r2SCAN gives SrCa3Al4O10 (P1) (remark: doubtful: the cell and its end members may not have kept one structure) an energy of mixing ΔE_mix (reference states: Ca2Al2O5 and Sr2Al2O5, both in space group Ima2) of 3.800 meV per atom.
PBEsol predicts that SrCaAl2O5 (Cm) (remark: doubtful: the cell and its end members may not have kept one structure) has an energy of mixing ΔE_mix (reference states: Ca2Al2O5 and Sr2Al2O5, both in space group Ima2) of 12.47 meV per atom.